Computed values

According to r2SCAN, Fe1 O3 Rb3 (C2/m) has a QS of ⁵⁷Fe of 1.34 mm/s.